Compound, Symmetry, Theory, Remark, Result
ZnPbRb2F6, Fm-3m, optB88-vdW, -, ΔH_f -2.77 eV/atom
IrTi2, I4/mcm, PBEsol, doubtful: the cell is unstable against strain in DFT, c11 177.8 GPa; c12 199.3 GPa; c13 83.26 GPa; c33 282.3 GPa; c44 40.34 GPa